DFT results

## Mg3CdO4 (space group P-43m)
MACE-MPA-0+D3(BJ) (machine-learned potential) results
shear modulus (Hill average): 36.85 GPa
Young's modulus (Hill average): 99.14 GPa
highest zone-centre vibration of the computed cell: 519.5 cm⁻¹
energy of mixing from CdO and MgO in the F-43m structure: 11.75 meV/atom
Poisson's ratio (Hill average): 0.345
longitudinal speed of sound in a polycrystal: 6.241 km/s